{"formula": "MgZn3O4", "sg": "P3m1", "case": "neutral Mg vacancy, 32-atom cell, from the pure elements", "xc": "r2SCAN", "remark": "doubtful: it includes the strain energy of another functional's geometry", "formation energy [eV]": 8.83}
{"formula": "cubic AuAgIn", "sg": "F-43m", "case": "neutral point defect Ag_Au, relative to the pure elements, supercell of 24 atoms", "xc": "PBEsol", "formation energy [eV]": 0.54}
{"formula": "trigonal Zr3CN2", "sg": "P-3m1", "case": "neutral point defect N_C, relative to the pure elements, supercell of 36 atoms", "xc": "LDA", "remark": "doubtful: it includes the strain energy of another functional's geometry", "formation energy [eV]": -2.57}
{"formula": "cubic Nb6BiSb", "sg": "Pm-3", "case": "neutral point defect V_Nb, relative to the pure elements, supercell of 32 atoms", "xc": "PBEsol", "formation energy [eV]": 2.45}